Computed values

HSE06 on r2SCAN geometries predicts that an O atom (bonded to 3 In and 1 Zn; 3.83 Å from the defect) at an O vacancy (charge 0; the missing O was bonded to 3 In and 1 Zn; nearest metals Zn at 1.9 Å, In at 2.0 Å, In at 2.1 Å, In at 2.3 Å and In at 3.7 Å) in amorphous indium gallium zinc oxide with an atomic ratio of In:Ga:Zn = 4:1:1 (remark: such values missed their lab check; a learned potential made the glass; it may ionize in a larger cell) has an oxygen-17 quadrupolar coupling C_Q of -3.04 MHz.
r2SCAN meta-GGA predicts that an O atom (bonded to 1 In and 2 Ga at 1.90 to 2.08 Å) in amorphous InGaZnO4 (cooled at 270 K/ps) (defect-free, quenched sample 4) (remark: such values missed their lab check; a learned potential made the glass) has an oxygen-17 quadrupolar coupling C_Q of 5.07 MHz and an EFG asymmetry parameter η of 0.26.
r2SCAN meta-GGA gives an O atom (bonded to 2 In, 1 Ga and 1 Zn; to 1 In and 3 Zn without the defect; 3.54 Å from the defect) at interstitial H (charge -1; as a hydroxyl; nearest metals Ga at 2.3 Å, In at 2.7 Å, In at 2.7 Å, Zn at 3.1 Å and In at 3.2 Å) in amorphous indium gallium zinc oxide with an atomic ratio of In:Ga:Zn = 3:1:2 (remark: such values missed their lab check; a learned potential made the glass; metals trap two of the electrons, and in HSE06 such forms are almost never as stable as charge +1; includes a lasting rearrangement of the glass) an oxygen-17 quadrupolar coupling C_Q of 1.91 MHz and an EFG asymmetry parameter η of 0.76.
HSE06 on r2SCAN geometries predicts that an O atom (bonded to 3 In; to 3 In and 1 Ga without the defect; 2.88 Å from the defect) at an O vacancy holding one H (charge +1; as H on metal; the missing O was bonded to 2 In and 2 Zn; nearest metals In at 2.1 Å, In at 2.3 Å, Zn at 2.5 Å, Zn at 3.1 Å and In at 3.7 Å) in amorphous indium gallium zinc oxide with an atomic ratio of In:Ga:Zn = 2:1:2 (remark: such values missed their lab check; a learned potential made the glass; the sign means little, as η is near 1) has an oxygen-17 quadrupolar coupling C_Q of 3.69 MHz.
r2SCAN meta-GGA predicts that an O atom (bonded to 2 In and 2 Zn; 3.67 Å from the defect) at interstitial H (charge -1; as a hydroxyl; nearest metals Zn at 2.6 Å, In at 2.7 Å, In at 2.8 Å, Zn at 2.9 Å and In at 3.1 Å) in amorphous In-Zn oxide (In:Zn = 2:1) (remark: such values missed their lab check; a learned potential made the glass; it may ionize in a larger cell; metals trap two of the electrons, and in HSE06 such forms are almost never as stable as charge +1) has an oxygen-17 quadrupolar coupling C_Q of -2.86 MHz and an EFG asymmetry parameter η of 0.78.
HSE06 on r2SCAN geometries predicts that an O atom (bonded to 4 Zn at 1.92 to 2.03 Å) in amorphous In-Zn oxide (In:Zn = 1:5) (defect-free, quenched sample 2) (remark: such values missed their lab check; a learned potential made the glass) has an oxygen-17 quadrupolar coupling C_Q of -2.28 MHz.
r2SCAN meta-GGA predicts that an O atom (bonded to 3 In and 1 Zn at 2.06 to 2.29 Å) in amorphous In-Ga-Zn oxide (In:Ga:Zn = 4:2:3) (defect-free, quenched sample 5) (remark: such values missed their lab check; a learned potential made the glass; the sign means little, as η is near 1) has an oxygen-17 quadrupolar coupling C_Q of -2.39 MHz and an EFG asymmetry parameter η of 0.91.
HSE06 on r2SCAN geometries predicts that an O atom (bonded to 3 In and 1 Ga at 1.95 to 2.45 Å) in amorphous indium gallium zinc oxide with an atomic ratio of In:Ga:Zn = 2:1:1 (pristine structure from quench run 7) (remark: such values missed their lab check; a learned potential made the glass) has an oxygen-17 quadrupolar coupling C_Q of 2.91 MHz.
HSE06 on r2SCAN geometries gives an O atom (bonded to 4 Zn at 1.89 to 2.00 Å) in amorphous oxide of Ga and Zn in the atomic ratio 1:5 (pristine structure from quench run 1) (remark: such values missed their lab check; a learned potential made the glass) an oxygen-17 quadrupolar coupling C_Q of -1.34 MHz.
LAK on r2SCAN geometries gives an O atom (bonded to 1 In and 3 Zn at 1.95 to 2.22 Å) in amorphous oxide of In and Zn in the atomic ratio 1:3 (pristine structure from quench run 2) (remark: such values missed their lab check; a learned potential made the glass) an oxygen-17 quadrupolar coupling C_Q of 1.42 MHz.
LAK on r2SCAN geometries predicts that an O atom (bonded to 3 Ga; 2.65 Å from the defect) at an O vacancy (charge +2; the missing O was bonded to 3 Ga and 1 Zn; nearest metals Ga at 1.9 Å, Zn at 2.4 Å, Ga at 2.4 Å, Ga at 2.5 Å and Ga at 3.2 Å) in amorphous oxide of Ga and Zn in the atomic ratio 5:1 (remark: such values missed their lab check; a learned potential made the glass) has an oxygen-17 quadrupolar coupling C_Q of 5.79 MHz.
HSE06 on r2SCAN geometries predicts that an O atom (bonded to 1 In and 2 Ga; 2.86 Å from the defect) at an O vacancy (charge 0; the missing O was bonded to 2 In and 1 Ga; nearest metals In at 1.8 Å, In at 2.3 Å, Ga at 2.6 Å, Ga at 3.0 Å and Ga at 3.3 Å) in amorphous indium gallium zinc oxide with an atomic ratio of In:Ga:Zn = 3:2:1 (remark: such values missed their lab check; a learned potential made the glass; it may ionize in a larger cell) has an oxygen-17 quadrupolar coupling C_Q of 6.06 MHz.
HSE06 on r2SCAN geometries predicts that an O atom (bonded to 2 Ga and 1 Zn; 3.27 Å from the defect) at an O vacancy holding one H (charge +1; as H on metal; the missing O was bonded to 2 In, 1 Ga and 1 Zn; nearest metals In at 2.1 Å, Zn at 2.2 Å, In at 2.2 Å, Ga at 2.4 Å and In at 3.6 Å) in amorphous indium gallium zinc oxide with an atomic ratio of In:Ga:Zn = 10:1:1 (remark: such values missed their lab check; a learned potential made the glass) has an oxygen-17 quadrupolar coupling C_Q of 4.56 MHz.
HSE06 on r2SCAN geometries gives an O atom (bonded to 1 In, 1 Ga and 2 Zn; 3.76 Å from the defect) at an O vacancy holding two H (charge +2; as one H on metal and a hydroxyl; the missing O was bonded to 1 In and 3 Zn; nearest metals Zn at 1.7 Å, Zn at 2.2 Å, Zn at 2.2 Å, In at 2.5 Å and Zn at 3.0 Å) in amorphous In-Ga-Zn oxide (In:Ga:Zn = 2:1:3) (remark: such values missed their lab check; a learned potential made the glass) an oxygen-17 quadrupolar coupling C_Q of 1.87 MHz.
r2SCAN meta-GGA predicts that an O atom (bonded to 3 Ga at 1.86 to 1.93 Å) in glassy Ga2O3 (pristine structure from quench run 4) (remark: such values missed their lab check; a learned potential made the glass) has an oxygen-17 quadrupolar coupling C_Q of 5.79 MHz and an EFG asymmetry parameter η of 0.55.
LAK on r2SCAN geometries predicts that an O atom (bonded to 4 In; to 5 In without the defect; 2.78 Å from the defect) at an O vacancy (charge +2; the missing O was bonded to 3 In; nearest metals In at 2.3 Å, In at 2.4 Å, In at 2.5 Å, In at 2.8 Å and Ga at 3.7 Å) in amorphous oxide of In and Ga in the atomic ratio 3:1 (remark: such values missed their lab check; a learned potential made the glass; the sign means little, as η is near 1) has an oxygen-17 quadrupolar coupling C_Q of -3.12 MHz.
r2SCAN meta-GGA predicts that an O atom (bonded to 1 In and 2 Ga; 2.59 Å from the defect) at interstitial H (charge -1; as a hydroxyl; nearest metals Ga at 2.4 Å, Ga at 2.5 Å, Ga at 2.5 Å, Ga at 2.7 Å and In at 3.3 Å) in amorphous indium gallium zinc oxide with an atomic ratio of In:Ga:Zn = 1:3:2 (remark: such values missed their lab check; a learned potential made the glass; it may ionize in a larger cell; metals trap two of the electrons, and in HSE06 such forms are almost never as stable as charge +1) has an oxygen-17 quadrupolar coupling C_Q of 5.31 MHz and an EFG asymmetry parameter η of 0.86.